Q: What does rev-vdW-DF2 give for an atomically thin sheet of SnPbSe₂Te [#160] (2-layer)?
A: The density of states N(E) averaged over approximately EF ± 0.2 eV is 0.380 states/eV per atom.

Q: What does BLYP+D3 give for a chlorine-for-selenium substitution (Cl_Se) (site 4 of 4) in Ga₂SeS [#156] (on 1 of 12 sublattice sites) (remark: doubtful)?
A: The net spin magnetisation per cell is 0.108 Bohr magnetons and the maximum local spin moment is 0.018 Bohr magnetons.

Task: estimate the HSE03 result for a cadmium-for-bismuth substitution (Cd_Bi) (3-fold site) in BiSbS₃ [#8] (on 1 of 6 sublattice sites) (remark: doubtful).
Answer: theoretical widest band gap in the vicinity of the Fermi level 0.908 eV and net spin magnetisation per cell 1 Bohr magnetons

Task: estimate the PBE+D3(BJ) result for ZnMg₃O₄ (010) [#12] (d_slab = 6.0 Å) (remark: doubtful: it includes the strain energy of another functional's geometry).
Answer: γ_surf 2.39 J m-2